According to GGA-PBEsol, the (10$\bar{1}$0) Ga$_{3}$Mg$_{3}$Pd$_{2}$Pt surface [P$\bar{6}$2m, no. 189] (film thickness 12.0 Å) has a surface energy per unit area of 1.33 J m⁻².

According to r²SCAN, the (110) surface of Au5Ag4Al [P4/mmm] (6.2 Å film) has a surface energy per unit area of 1.02 J m⁻².

According to MACE-MPA-0 (machine-learned potential), the (101) scheelite strontium tungstate surface [I4$_{1}$/a, no. 88] (film thickness 9.8 Å) has a surface energy per unit area of 0.66 J m⁻².

At the r²SCAN level, the (001) surface of TaVSi [Pnma] (11.8 Å film) shows a surface energy per unit area of 3.02 J m⁻².

According to DFT-LDA, the (100) surface of BaSrCdPBi [Cmc21] (9.2 Å film) (remark: doubtful: it includes the strain energy of another functional's geometry) has a surface energy per unit area of 0.77 J m⁻².

According to HSE, the (11$\bar{2}$0) I$_{6}$MnSbTl surface [P312, no. 149] (film thickness 3.8 Å) has a surface energy per unit area of 0.09 J m⁻².

At the SevenNet-l3i5 (machine-learned potential) level, the (11$\bar{2}$0) NiPd surface [P3m1, no. 156] (film thickness 4.0 Å) shows a surface energy per unit area of 1.74 J m⁻².

At the GGA-PBEsol level, the (100) PPd$_{2}$Sn surface [Pnma, no. 62] (film thickness 13.8 Å) shows a surface energy per unit area of 1.06 J m⁻².